Calculated properties

TiTaMn₆ (Pmm2, No. 25), double counting: fixed, bands: r2scan, kelvin: 600 | r²SCAN+DMFT at 600 K with a fixed double counting, paramagnetic | energy gap from paramagnetic DMFT 0.0 eV | DMFT local moment m_loc on long timescales 2.48 μB | equal-time local moment from DMFT 3 μB
Ti2Co3RhIn2 (P-4m2) | r²SCAN+DMFT at 600 K with a fixed double counting, paramagnetic | energy gap from paramagnetic DMFT 0.0 eV | max. local √⟨m_z²⟩ (DMFT) 1.55 μB | maximum single-axis long-lived local moment of the paramagnetic phase from DMFT 0.55 μB
Ca₃Fe₃As₅P (P1̄, No. 2), double counting: fixed, bands: pbesol, kelvin: 600 | PBEsol+DMFT at 600 K with a fixed double counting, paramagnetic | energy gap from paramagnetic DMFT 0.0 eV | mass enhancement m*/m from DFT+DMFT 2.08 | DMFT Sommerfeld coefficient per mole of formula units 34.0 mJ/(mol K²) | maximum single-axis long-lived local moment of the paramagnetic phase from DMFT 1.02 μB | max. local √⟨m_z²⟩ (DMFT) 2.07 μB
Y₆Ni₂Ag (Immm, No. 71) | r²SCAN+DMFT at 600 K with a fixed double counting, paramagnetic | energy gap from paramagnetic DMFT 0.0 eV | mass enhancement m*/m from DFT+DMFT 1.02 | DMFT Sommerfeld coefficient per mole of formula units 23.2 mJ/(mol K²) | max. local √⟨m_z²⟩ (DMFT) 0.98 μB | maximum single-axis long-lived local moment of the paramagnetic phase from DMFT 0.04 μB
CoNi₃Si₈ (Pm3̄m, No. 221) | PBEsol+DMFT at 600 K with a fixed double counting, paramagnetic | energy gap from paramagnetic DMFT 0.0 eV | mass enhancement m*/m from DFT+DMFT 1.08 | DMFT Sommerfeld coefficient per mole of formula units 5.2 mJ/(mol K²) | equal-time local moment from DMFT 1.28 μB | DMFT local moment m_loc on long timescales 0.03 μB
MoFeSi (Pnma, No. 62), double counting: fixed, bands: r2scan, kelvin: 600 | r²SCAN+DMFT at 600 K with a fixed double counting, paramagnetic | energy gap from paramagnetic DMFT 0.0 eV | mass enhancement m*/m from DFT+DMFT 1.30 | maximum single-axis long-lived local moment of the paramagnetic phase from DMFT 0.20 μB | max. local √⟨m_z²⟩ (DMFT) 1.73 μB
ZrTiMn₄ (R3m, No. 160), double counting: fixed, bands: pbesol, kelvin: 600 | PBEsol+DMFT at 600 K with a fixed double counting, paramagnetic | energy gap from paramagnetic DMFT 0.0 eV | mass enhancement m*/m from DFT+DMFT 2.77 | DMFT Sommerfeld coefficient per mole of formula units 92.8 mJ/(mol K²) | DMFT local moment m_loc on long timescales 1.55 μB | equal-time local moment from DMFT 2.58 μB
KNbTe₂ (R3̄m, No. 166) | PBEsol+DMFT at 600 K with a fixed double counting, paramagnetic | energy gap from paramagnetic DMFT 0.0 eV | mass enhancement m*/m from DFT+DMFT 1.93 | DMFT Sommerfeld coefficient per mole of formula units 9.9 mJ/(mol K²) | max. local √⟨m_z²⟩ (DMFT) 2.10 μB | maximum single-axis long-lived local moment of the paramagnetic phase from DMFT 1.10 μB
Ga₂Nb₃S₆ (R32, No. 155) | PBEsol+DMFT at 600 K with a fixed double counting, paramagnetic | energy gap from paramagnetic DMFT 0.0 eV | mass enhancement m*/m from DFT+DMFT 1.10 | DMFT Sommerfeld coefficient per mole of formula units 7.6 mJ/(mol K²) | max. local √⟨m_z²⟩ (DMFT) 1.69 μB | maximum single-axis long-lived local moment of the paramagnetic phase from DMFT 0.11 μB
Mg₁₃Rh(CN₂)₁₄ (P3̄m1, No. 164), double counting: fixed, bands: pbesol, kelvin: 600 | PBEsol+DMFT at 600 K with a fixed double counting, paramagnetic | energy gap from paramagnetic DMFT 0.0 eV | mass enhancement m*/m from DFT+DMFT 1.82 | DMFT Sommerfeld coefficient per mole of formula units 36.3 mJ/(mol K²) | maximum single-axis long-lived local moment of the paramagnetic phase from DMFT 0.56 μB | max. local √⟨m_z²⟩ (DMFT) 1.21 μB
Y₂Fe₃CoGe₄ (P4̄m2, No. 115), double counting: fixed, bands: r2scan, kelvin: 600 | r²SCAN+DMFT at 600 K with a fixed double counting, paramagnetic | energy gap from paramagnetic DMFT 0.0 eV | maximum single-axis long-lived local moment of the paramagnetic phase from DMFT 1.49 μB | max. local √⟨m_z²⟩ (DMFT) 2.19 μB
KMn2AsTe (I4mm), double counting: following, kelvin: 600 | r²SCAN+DMFT at 600 K, paramagnetic | energy gap from paramagnetic DMFT 2.0 eV | maximum single-axis long-lived local moment of the paramagnetic phase from DMFT 4.63 μB | max. local √⟨m_z²⟩ (DMFT) 4.67 μB
Na₆CaTi₇Te₁₄ (P3̄, No. 147), double counting: fixed, bands: r2scan, kelvin: 600 | r²SCAN+DMFT at 600 K with a fixed double counting, paramagnetic | energy gap from paramagnetic DMFT 0.0 eV | maximum single-axis long-lived local moment of the paramagnetic phase from DMFT 0.90 μB | max. local √⟨m_z²⟩ (DMFT) 1.68 μB
Co2Pd3 (I4/mmm), u: 6.3, double counting: fixed, kelvin: 600 | PBEsol+DMFT at 600 K with U = 6.3 eV and a fixed double counting, paramagnetic | energy gap from paramagnetic DMFT 0.0 eV | maximum single-axis long-lived local moment of the paramagnetic phase from DMFT 1.80 μB | max. local √⟨m_z²⟩ (DMFT) 1.99 μB
FeCo₂Zn (Fm3̄m, No. 225), double counting: fixed, bands: r2scan, kelvin: 600 | r²SCAN+DMFT at 600 K with a fixed double counting, paramagnetic | energy gap from paramagnetic DMFT 0.0 eV | maximum single-axis long-lived local moment of the paramagnetic phase from DMFT 2.46 μB | max. local √⟨m_z²⟩ (DMFT) 2.70 μB
La2Co4Al (P-6m2), double counting: fixed, kelvin: 600 | PBEsol+DMFT at 600 K with a fixed double counting, paramagnetic | energy gap from paramagnetic DMFT 0.0 eV | mass enhancement m*/m from DFT+DMFT 1.90 | DMFT Sommerfeld coefficient per mole of formula units 46.2 mJ/(mol K²) | maximum single-axis long-lived local moment of the paramagnetic phase from DMFT 0.80 μB | max. local √⟨m_z²⟩ (DMFT) 1.62 μB
MoMn₃Al₂Ge₂ (P4̄m2, No. 115), double counting: fixed, kelvin: 600 | r²SCAN+DMFT at 600 K with a fixed double counting, paramagnetic | energy gap from paramagnetic DMFT 0.0 eV | max. local √⟨m_z²⟩ (DMFT) 3.23 μB
Ca3Fe4Sn13 (Pm-3n), double counting: fixed, bands: r2scan, kelvin: 600 | r²SCAN+DMFT at 600 K with a fixed double counting, paramagnetic | energy gap from paramagnetic DMFT 0.0 eV | maximum single-axis long-lived local moment of the paramagnetic phase from DMFT 1.05 μB | max. local √⟨m_z²⟩ (DMFT) 1.97 μB
Ti₁₁MnO₄ (P6₃/mmc, No. 194), u: 5.3, double counting: fixed, bands: r2scan, kelvin: 600 | r²SCAN+DMFT at 600 K with U = 5.3 eV, no U on the anions and a fixed double counting, paramagnetic | energy gap from paramagnetic DMFT 0.0 eV | maximum single-axis long-lived local moment of the paramagnetic phase from DMFT 2.02 μB | max. local √⟨m_z²⟩ (DMFT) 2.78 μB
Ti₂FeAl (F4̄3m, No. 216), double counting: fixed, bands: pbesol, kelvin: 600 | PBEsol+DMFT at 600 K with a fixed double counting, paramagnetic | energy gap from paramagnetic DMFT 0.0 eV | mass enhancement m*/m from DFT+DMFT 1.50 | DMFT Sommerfeld coefficient per mole of formula units 28.2 mJ/(mol K²) | maximum single-axis long-lived local moment of the paramagnetic phase from DMFT 0.65 μB | max. local √⟨m_z²⟩ (DMFT) 1.90 μB
Y₂CoN₂ (I4/mmm, No. 139), double counting: following, bands: r2scan, kelvin: 600 | r²SCAN+DMFT at 600 K, paramagnetic | energy gap from paramagnetic DMFT 0.0 eV | maximum single-axis long-lived local moment of the paramagnetic phase from DMFT 0.81 μB | max. local √⟨m_z²⟩ (DMFT) 1.52 μB
TiMn₂ (P6₃/mmc, No. 194), u: 6.6, j: 0.9, double counting: fixed, bands: r2scan, kelvin: 600 | r²SCAN+DMFT at 600 K with U = 6.6 eV, J = 0.9 eV and a fixed double counting, paramagnetic | energy gap from paramagnetic DMFT 0.0 eV | maximum single-axis long-lived local moment of the paramagnetic phase from DMFT 1.28 μB | max. local √⟨m_z²⟩ (DMFT) 2.52 μB
TbMo₂Fe₁₀ (Immm, No. 71), double counting: fixed, kelvin: 600 | PBEsol+DMFT at 600 K with a fixed double counting, paramagnetic (remark: 4f levels left out; 4f moments left out) | energy gap from paramagnetic DMFT 0.0 eV | mass enhancement m*/m from DFT+DMFT 3.20 | DMFT Sommerfeld coefficient per mole of formula units 214.8 mJ/(mol K²) | DMFT local moment m_loc on long timescales 1.90 μB | equal-time local moment from DMFT 2.45 μB
Fe₂SbTe (P6̄m2, No. 187), double counting: fixed, bands: r2scan, kelvin: 600 | r²SCAN+DMFT at 600 K with a fixed double counting, paramagnetic | energy gap from paramagnetic DMFT 0.0 eV | maximum single-axis long-lived local moment of the paramagnetic phase from DMFT 1.29 μB | max. local √⟨m_z²⟩ (DMFT) 2.05 μB